Q: What does r2SCAN+D3(BJ)-ATM give for BaSrScAsO₆ in F4̄3m?
A: The orientationally averaged electronic relative permittivity ε_r,∞ is 4.240, the orientationally averaged refractive index in the long-wavelength limit is 2.059 and the optical birefringence (extraordinary minus ordinary) is 0.000.

Q: What does PBEsol give for Al₇P₂As₃Sb₂ in R3m (remark: doubtful)?
A: The orientationally averaged electronic relative permittivity ε_r,∞ is 9.986, the mean κ_lat (T = 300 K) is 22.05 W/(m·K), the κ_lat ⊥ c at room temperature is 26.99 W/(m·K), the κ_L,c(300 K) is 12.19 W/(m·K), the average lattice thermal conductivity of the isotopically pure crystal at room temperature is 22.24 W/(m·K) and the orientationally averaged refractive index in the long-wavelength limit is 3.160.

Q: What does GAM give for CuGaC4P2N2 in Cmm2?
A: The orientationally averaged electronic relative permittivity ε_r,∞ is 3.072 and the orientationally averaged refractive index in the long-wavelength limit is 1.753.

Task: estimate the r²SCAN result for ordered In₀.₅Ga₀.₅Se₀.₂₅S₀.₇₅ in Pm.
Answer: orientationally averaged electronic relative permittivity ε_r,∞ 6.806 and orientationally averaged refractive index in the long-wavelength limit 2.609

Task: estimate the PBEsol result for ordered CsHgBrI₀.₅Cl₁.₅ in Pm.
Answer: orientationally averaged electronic relative permittivity ε_r,∞ 3.263 and orientationally averaged refractive index in the long-wavelength limit 1.806

Task: estimate the PBEsol result for CdZn3Te4 in Amm2 (remark: doubtful).
Answer: orientationally averaged electronic relative permittivity ε_r,∞ 9.131 and orientationally averaged refractive index in the long-wavelength limit 3.022

Task: estimate the PBEsol result for Ga2SeTeS in Cc (remark: doubtful).
Answer: orientationally averaged electronic relative permittivity ε_r,∞ 8.826 and orientationally averaged refractive index in the long-wavelength limit 2.971

Task: estimate the r²SCAN result for InGaAlBAs₃N in P1 (remark: doubtful).
Answer: orientationally averaged electronic relative permittivity ε_r,∞ 11.80 and orientationally averaged refractive index in the long-wavelength limit 3.435

Q: What does r²SCAN give for YScLu₄Ta₂O₁₄ in C2/m?
A: The orientationally averaged electronic relative permittivity ε_r,∞ is 4.452 and the orientationally averaged refractive index in the long-wavelength limit is 2.110.

Q: What does BLYP give for BaZrN₂ in P4/nmm (external pressure of 12 GPa) (remark: doubtful)?
A: The orientationally averaged electronic relative permittivity ε_r,∞ is 7.527 and the orientationally averaged refractive index in the long-wavelength limit is 2.744.

Q: What does r²SCAN give for BaSc₂S₂Se₂ in Cccm?
A: The orientationally averaged electronic relative permittivity ε_r,∞ is 4.868 and the orientationally averaged refractive index in the long-wavelength limit is 2.206.

Task: estimate the PBEsol result for BaScGeF in P4/nmm ((110)-plane biaxial strain: +1%) (remark: doubtful).
Answer: orientationally averaged electronic relative permittivity ε_r,∞ 9.274 and orientationally averaged refractive index in the long-wavelength limit 3.045